First-principles data

Ba2Au2BiSb in P-6m2; r2SCAN+rVV10; intensity reflection coefficient at 450 nm: 42 %; intensity reflection coefficient at 550 nm: 50 %; intensity reflection coefficient at 633 nm: 52 %; intensity reflection coefficient at 650 nm: 52 %
HfZrB$_{4}$ (hafnium zirconium boride) in Immm; r²SCAN; intensity reflection coefficient at 450 nm: 51 %; intensity reflection coefficient at 550 nm: 52 %; intensity reflection coefficient at 633 nm: 53 %; intensity reflection coefficient at 650 nm: 54 %
Sc-Zr-Ru compound ScZr$_{5}$Ru$_{6}$ in Cmmm; r²SCAN; intensity reflection coefficient at 450 nm: 47 %; intensity reflection coefficient at 550 nm: 48 %; intensity reflection coefficient at 633 nm: 55 %; intensity reflection coefficient at 650 nm: 55 %
Ca$_{2}$YPt$_{4}$Ge$_{3}$ (calcium yttrium platinum germanide) in P$\bar{4}$m2; r²SCAN; intensity reflection coefficient at 450 nm: 40 %; intensity reflection coefficient at 550 nm: 47 %; intensity reflection coefficient at 633 nm: 43 %; intensity reflection coefficient at 650 nm: 45 %
Pt6ZnIn in P4/mmm; r²SCAN; intensity reflection coefficient at 450 nm: 60 %; intensity reflection coefficient at 550 nm: 70 %; intensity reflection coefficient at 633 nm: 61 %; intensity reflection coefficient at 650 nm: 60 %
Pt12Sn3Bi in P4/mmm; r²SCAN; intensity reflection coefficient at 450 nm: 62 %; intensity reflection coefficient at 550 nm: 60 %; intensity reflection coefficient at 633 nm: 62 %; intensity reflection coefficient at 650 nm: 61 %
Mg-Ag-Zn compound Mg$_{5}$AgZn$_{4}$ in P4/mmm; r²SCAN; intensity reflection coefficient at 450 nm: 84 %; intensity reflection coefficient at 550 nm: 81 %; intensity reflection coefficient at 633 nm: 89 %; intensity reflection coefficient at 650 nm: 89 %
Ca-Ir-Al compound CaIr$_{2}$Al$_{4}$ in Pnma; r²SCAN; intensity reflection coefficient at 450 nm: 56 %; intensity reflection coefficient at 550 nm: 58 %; intensity reflection coefficient at 633 nm: 65 %; intensity reflection coefficient at 650 nm: 66 %
Sc3PtAg2 in P4/mmm; r²SCAN; intensity reflection coefficient at 450 nm: 29 %; intensity reflection coefficient at 550 nm: 37 %; intensity reflection coefficient at 633 nm: 52 %; intensity reflection coefficient at 650 nm: 53 %
Zr2Pt in Pnma; r²SCAN; intensity reflection coefficient at 450 nm: 47 %; intensity reflection coefficient at 550 nm: 49 %; intensity reflection coefficient at 633 nm: 52 %; intensity reflection coefficient at 650 nm: 52 %
Mn-Au-Zn compound MnAuZn$_{4}$ in P6/mmm; r²SCAN; intensity reflection coefficient at 450 nm: 64 %; intensity reflection coefficient at 550 nm: 64 %; intensity reflection coefficient at 633 nm: 59 %; intensity reflection coefficient at 650 nm: 59 %
TaRu$_{2}$P (tantalum ruthenium phosphide) in Pnma; r²SCAN; intensity reflection coefficient at 450 nm: 59 %; intensity reflection coefficient at 550 nm: 57 %; intensity reflection coefficient at 633 nm: 56 %; intensity reflection coefficient at 650 nm: 56 %